{"formula": "amorphous gallium zinc oxide with an atomic Ga:Zn ratio of 5:1", "case": "O atom (bonded to 2 Ga and 1 Zn; 2.41 Å from the defect) at an O vacancy holding two H (charge +2; as one H on metal and a hydroxyl; the missing O was bonded to 3 Ga; nearest metals Ga at 1.9 Å, Ga at 2.0 Å, Ga at 2.1 Å, Zn at 3.0 Å and Ga at 3.1 Å)", "xc": "r2SCAN meta-GGA", "remark": "such values missed their lab check; a learned potential made the glass", "quadrupole coupling C_Q of ¹⁷O [MHz]": 5.28, "field-gradient asymmetry η": 0.64}
{"formula": "Zr(CH3CH(CH2)CH3)CpCl2 adsorbed on Al-terminated D023-ZrAl3(110)", "xc": "rev-vdW-DF2", "net Bader charge on the adsorbate [e]": -1.25, "work function change on adsorption (one adsorbate per 2.45 nm²) [eV]": -0.33, "highest harmonic wavenumber of the adsorbate [cm-1]": 3173}
{"formula": "substitutional Sn on the Ti site in amorphous Ti₃₅Al₁₅N₅₀", "case": "sample mean, one value per site", "xc": "RPBE on r2SCAN geometries", "remark": "not checked against measurements; a learned potential made the glass", "substitution energy (against bulk Sn and bulk Ti) [eV]": 4.07}
{"formula": "wurtzite Zn₀.₆₇Mg₀.₃₃O with 4.17% of the anions replaced by Se", "case": "relaxed lattice parameters and positions (zero stress), one Zn₃₂Mg₁₆O₄₆Se₂ SQS, no configurational averaging", "xc": "r2SCAN+rVV10", "effective coordination number of Zn": 3.8, "mean bond length of Zn [Å]": 1.981, "effective coordination number of Mg": 4.0, "mean bond length of Mg [Å]": 1.970, "effective coordination number of O": 4.0, "mean bond length of O [Å]": 1.974}